Calculated properties

r²SCAN run on a-InGaZnO₄ model prepared by cooling at 270 K/ps, Zn atom (bonded to 4 O; 3.24 Å from the defect) at interstitial H (charge -1; as a hydroxyl; nearest metals Zn at 2.4 Å, Zn at 2.5 Å, Ga at 2.5 Å, Zn at 2.9 Å and Zn at 3.1 Å) (remark: not checked against measurements; a learned potential made the glass; metals trap two of the electrons, and in HSE06 such forms are almost never as stable as charge +1; without the cell's charged background, about 0.2 eV higher per unit of positive charge; with the core hole its sign may differ) finished: initial-state Zn 1s binding-energy shift (relative to its element's mean in the defect-free film) = -0.05 eV, initial-state Zn 1s binding-energy shift (relative to the same atom without the defect) = 0.10 eV